monoclinic TaNbP2 in Pc by PBEsol => enthalpy of formation -1.06 eV atom⁻¹
Sn4O5 in I4/m by r2SCAN+rVV10 (remark: doubtful: it includes the strain energy of another functional's geometry) => enthalpy of formation -1.13 eV atom⁻¹
In4NAs3 in Pmm2, +1% biaxial strain in the (010) plane by PBE (remark: doubtful: the average over energy may be far from the value at the Fermi level itself, and can even change the other way) => N(E) within ~0.2 eV of E_F 0.043 states/eV per atom
tetragonal LaYSc2O6 in P4/mmm, at the lattice parameters of LaYTi2O6 by PBE => computed band gap E_g 2.50 eV